compound, case, theory, remark, "log10 of the permeability in mol/(m s Pa) (that cell's, dilute gas, 25 °C)", "log10 of the permeability in mol/(m s Pa) (that cell's, dilute gas, 200 °C)", "log10 of the permeability in mol/(m s Pa) (that cell's, dilute gas, 400 °C)", "log10 of the permeability in mol/(m s Pa) (that cell's, dilute gas, 900 °C)"
densified a-SiO2, "one triplet O2 molecule, at the bottleneck of one simulation cell, in a ring of 10 Si and 10 O, centered 1.96 Å from the nearest atom of the unperturbed glass, shortest O–O contact 2.38 Å", transition-state theory on r²SCAN+rVV10, not checked against measurements; the glass is a bond-switching model; the search can miss sites where the gas takes an electron or reacts; uncertain by an order of magnitude or more; a real film may be far more permeable, -32.2, -26.0, -22.8, -19.4